r²SCAN ΔSCF predicts that the O atom (of those within 4 Å) whose 1s level changes most at an O vacancy holding two H (charge 0) in amorphous InGaZnO4 generated with a cooling rate of 3 K/ps (remark: not checked against measurements; a learned potential made the glass; some sites include a lasting rearrangement of the glass) has a mean O 1s binding energy of 7 sites minus that of all O atoms in the defect-free film of -0.23 eV, a ΔBE(O 1s) relative to the O mean in the defect-free film (min of 7 sites) of -0.68 eV, an O 1s core-level shift (CLS) from the mean O 1s BE of the defect-free film, maximum across 7 sites of 0.20 eV and a 1σ spread of the O 1s core-level binding-energy shift over 7 sites of 0.33 eV.
PBEsol ΔSCF on r²SCAN+rVV10 geometries predicts that an O atom (in C9H17HfN2O3; bonded to O and C; accepting an H bond from O) of the adsorbed product of the step O-Hf(C5H5)(NMe2)2* + O3 → O-Hf(NMe2)2(C5H5O3)* (earlier: HfCp(NMe2)3 binds at O-H and loses NMe2 as HNMe2) on silanol-terminated SiO2 (α-cristobalite, (101) face) with 4.9 single ≡Si–OH sites per nm² (0.61 nm⁻² coverage) (remark: not checked against measurements; the product may have lower forms; less sure, as electrons probably drifted into a level that the hole pulls down) has an O 1s BE shift (reference: O attached to O in O3 vapor) of -2.57 eV.